Computed values

[DFT-PBEsol] Ag₃Co₂Cu₃ [R3̄m, no. 166], Ni substituting for Cu (Ni_Cu) (next to 6 Co and 6 Cu), dopant: Ni, 16.7% (remark: doubtful: differences from other cells or methods may come from unequal k-meshes, smearings or other settings): cell spin magnetic moment = 7.329 Bohr magnetons
[DFT-r2SCAN] Al₂CaO₄ [P2₁/m, no. 11], Be substituting for Al (Be_Al) (site 2 of 2), 1-in-8 replacement (remark: doubtful): cell spin magnetic moment = 0.386 Bohr magnetons, largest single-site spin moment (m_max) = 0.176 Bohr magnetons
[TASK] CaO₄W [C2/c, no. 15], Ta substituting for W (Ta_W), 1-in-4 replacement: cell spin magnetic moment = 1 Bohr magnetons, largest single-site spin moment (m_max) = 0.155 Bohr magnetons
[DFT-r2SCAN] Be₂MgTe₃ [Cc, no. 9], Ga substituting for Be (Ga_Be) (site 1 of 2), 1-in-12 replacement: cell spin magnetic moment = 1 Bohr magnetons, largest single-site spin moment (m_max) = 0.239 Bohr magnetons
[SOGGA] Br₅Cs₃Fe [I4/mcm, no. 140], Bi substituting for Fe (Bi_Fe), 1-in-4 replacement (remark: doubtful: the moment doesn't fit the electron count, so bands are partly filled on this k-mesh): cell spin magnetic moment = 11.95 Bohr magnetons, largest single-site spin moment (m_max) = 3.396 Bohr magnetons
[vdW-DF] delafossite CuO₂Sc [R3̄m, no. 166], Fe substituting for Cu (Fe_Cu), 1-in-7 replacement: cell spin magnetic moment = 3 Bohr magnetons, largest single-site spin moment (m_max) = 2.878 Bohr magnetons
[DFT-PBEsol] Cd₄HgSe₈Zn₃ [P3m1, no. 156], Sb substituting for Se (Sb_Se) (site 4 of 8), 1-in-24 replacement (remark: doubtful: the moment doesn't fit the electron count, so bands are partly filled on this k-mesh): cell spin magnetic moment = 0.513 Bohr magnetons, largest single-site spin moment (m_max) = 0.111 Bohr magnetons
[DFT-r2SCAN] tetragonal HfO₃Sr, Au substituting for Hf (Au_Hf), 1-in-8 replacement: cell spin magnetic moment = 1 Bohr magnetons, largest single-site spin moment (m_max) = 0.420 Bohr magnetons
[TASK] Fe₂MgO₈P₂ [P1, no. 1], neutral missing O atom (v_O) (site 7 of 8), 26-atom host supercell: cell spin magnetic moment = 16 Bohr magnetons, largest single-site spin moment (m_max) = 3.834 Bohr magnetons
[MS1] Ga₂S₂Se₂Sr [Cccm, no. 66], neutral missing Ga atom (v_Ga), 42-atom host supercell: cell spin magnetic moment = 1 Bohr magnetons, largest single-site spin moment (m_max) = 0.311 Bohr magnetons
[DFT-PBEsol] monoclinic O₄WZn, Au substituting for Zn (Au_Zn), 1-in-4 replacement (remark: doubtful): cell spin magnetic moment = 0.168 Bohr magnetons, largest single-site spin moment (m_max) = 0.074 Bohr magnetons
[DFT-r2SCAN] MoO₃-II [P2₁/m, no. 11], Pd substituting for Mo (Pd_Mo), 1-in-8 replacement: cell spin magnetic moment = 2 Bohr magnetons, largest single-site spin moment (m_max) = 0.823 Bohr magnetons
[r²SCAN+D3(BJ)] Au₂K₃P₂Rb [Pm, no. 6], neutral missing P atom (v_P) (site 1 of 2), 32-atom host supercell (remark: doubtful: the moment doesn't fit the electron count, so bands are partly filled on this k-mesh): cell spin magnetic moment = 0.750 Bohr magnetons, largest single-site spin moment (m_max) = 0.034 Bohr magnetons
[r²SCAN+rVV10] CoNi₄Pt₃ [P4/mmm, no. 123], Mn substituting for Pt (Mn_Pt) (site 2 of 2), dopant: Mn, 8.33% (remark: doubtful: the cell may not be fully relaxed): cell spin magnetic moment = 29.26 Bohr magnetons
[DFT-HSE06] β-O₂Pt, Al substituting for Pt (Al_Pt), 1-in-8 replacement (remark: doubtful): cell spin magnetic moment = 0.000 Bohr magnetons, largest single-site spin moment (m_max) = 0.000 Bohr magnetons
[PBEsol+SOC] wolframite-type NbO₄Sc, Li substituting for Nb (Li_Nb), 1-in-4 replacement: cell spin magnetic moment = 4 Bohr magnetons, largest single-site spin moment (m_max) = 0.663 Bohr magnetons, highest atom-resolved orbital moment mL in absolute value = 0.005 Bohr magnetons
[optB86b-vdW] S₄SnTi [P3̄m1, no. 164], Al substituting for Ti (Al_Ti), dopant: Al, 12.5% (remark: doubtful): cell spin magnetic moment = 0.023 Bohr magnetons, largest single-site spin moment (m_max) = 0.002 Bohr magnetons
[DFT-PBEsol] O₄ScV [C2/c, no. 15], Ge substituting for vanadium (Ge_V), 1-in-4 replacement (remark: doubtful: the moment doesn't fit the electron count, so bands are partly filled on this k-mesh): cell spin magnetic moment = 0.852 Bohr magnetons, largest single-site spin moment (m_max) = 0.094 Bohr magnetons
[HISS] eta-Ni₂OTi₄, Pt substituting for Ni (Pt_Ni), 1-in-8 replacement: cell spin magnetic moment = 12.81 Bohr magnetons, largest single-site spin moment (m_max) = 0.714 Bohr magnetons
[HISS] CN₂Nb₂V [P3m1, no. 156], neutral missing vanadium atom (Va_V) (next to 6 N), 48-atom host supercell: cell spin magnetic moment = 7.052 Bohr magnetons, largest single-site spin moment (m_max) = 1.103 Bohr magnetons
[PBEsol+SOC] hexagonal perovskite Ba₅O₁₅Ta₄, Gd substituting for Ba (Gd_Ba) (site 1 of 3), 1-in-5 replacement (remark: doubtful): cell spin magnetic moment = 6.55 Bohr magnetons, largest single-site spin moment (m_max) = 6.536 Bohr magnetons, highest atom-resolved orbital moment mL in absolute value = 0.435 Bohr magnetons
[DFT-PBEsol] Al₂As₃In₃P₂ [Imm2, no. 44], neutral As self-interstitial (Asᵢ), 30-atom host supercell (remark: doubtful): cell spin magnetic moment = 0.491 Bohr magnetons, largest single-site spin moment (m_max) = 0.075 Bohr magnetons
[DFT-r2SCAN] CoPd₂Pt₉ [P4/mmm, no. 123], Ru substituting for Co (Ru_Co), 1-in-4 replacement (remark: not the ground state; doubtful): cell spin magnetic moment = 16.11 Bohr magnetons
[GAM] S₂SnZn, Cu substituting for Zn (Cu_Zn) in a sheet, 1-in-8 replacement: cell spin magnetic moment = 1 Bohr magnetons, largest single-site spin moment (m_max) = 0.199 Bohr magnetons